Calculated properties

With RPBE//rev-vdW-DF2, we obtain for the reaction Co(CH3CH(CH2)NC(CH3)NCH(CH3)CH3)* → Co* + CH3CH(CH2)NC(CH3)NCH(CH3)CH3* on Co/Si-terminated CoSi(100) precovered with 15.4 Si per nm² (1.56 nm² cell) (remark: this method puts whole depositions too far uphill; the surface itself rearranges; the layer rearranges into a higher form than its reference, and a lower one may exist; the layer rearranges into a lower form than its reference; an adsorbed state may be short-lived; the layer is metastable) a reaction energy (each species adsorbed separately) of -0.63 eV.

Calculations on Nb_5 on unpassivated Si(100) p(2×2) (buckled-dimer reconstruction) (most stable isomer not lying flat on the surface) with r²SCAN+rVV10 (remark: an atom lies within the surface) yield a shortest Nb-Nb distance within the cluster of 2.64 Å, a shortest distance to a surface Si atom of 2.44 Å, a net Bader charge on the cluster of 3.00 e, a net Hirshfeld spin moment on the cluster of 1.9 μB and an adhesion energy against the free cluster frozen in this shape (positive if bound) of 17.02 eV.

Calculations on an Al atom (bonded to 4 N at 1.89 to 1.92 Å; 3.7 Å from the defect's centre; 4.1 Å into the Al0.25Ga0.75N from the interface at the N face (000-1) of Al0.25Ga0.75N) at interstitial H (charge +1; 5.4 Å into the Al0.25Ga0.75N from the interface at the N face (000-1) of Al0.25Ga0.75N) in a stack of Al0.25Ga0.75N(0001)–Al2O3 interface structure with HSE06 ΔSCF (remark: atoms' shifts narrowly missed their lab check; one small model of the interface; the glass has partly ordered; the frozen core made Al's shifts 12% off in test molecules) yield a core-level Al 2p binding-energy shift (relative to the mean line inside the Al0.25Ga0.75N without the defect) of 0.45 eV.

With r²SCAN+rVV10, we obtain for the reaction O-H* + SiH3(NiPr2) → O-SiH3* + HNiPr2 (first ligand exchange) on hydroxylated MgO(111), with 13.1 bridging OH per nm² (in-plane supercell area of 0.91 nm²) a highest occupied level of the slab (before the step, relative to vacuum) of -3.81 eV, a lowest unoccupied level of the slab (before the step, relative to vacuum) of -0.59 eV, a highest occupied level of the slab (after the step, with any gaseous product gone, relative to vacuum) of -4.57 eV and a lowest unoccupied level of the slab (after the step, with any gaseous product gone, relative to vacuum) of -1.30 eV.